DFT results

Calculations on hole carriers in Ba2Zr7O16 (#148) with HSE06 + SOC yield a Seebeck coefficient at 300 K (doping 1e+18 per cm³) of 637 μV/K, a Seebeck coefficient at 300 K (doping 1e+19 per cm³) of 439 μV/K, a Seebeck coefficient at 300 K (doping 1e+20 per cm³) of 242 μV/K and a Seebeck coefficient at 300 K (doping 1e+21 per cm³) of 88 μV/K.